First-principles data

Compound, Symmetry, Case, Functional, Remark, Result
triclinic NaGdBr₄, "P-1, No. 2", -, r²SCAN+rVV10, the crystal is unstable, upper limit of the electrochemical stability window vs. Na 3.49 V; reduction limit V_red (vs. Na) 1.31 V; width of the electrochemical stability window vs. Na 2.18 V
tetragonal Na₃PO₄, "I-42d, No. 122", "metal: Na, start: crystal", r²SCAN, the crystal is unstable, upper limit of the electrochemical stability window vs. Na 3.00 V